* BiLaSr2O6 in R-3, fixed Ca2LaBiO6 cell: LDA calculated bandgap 2.76 eV
* Cu4TiLi in F-43m: BEEF-vdW mean atomic volume 13.8 Å³ per atom
* InGaNBi in Pm: r²SCAN ΔH_f 0.00 eV/atom
* Rh2TiHfBa2P4 in C222: vdW-DF ΔH_f -1.15 eV/atom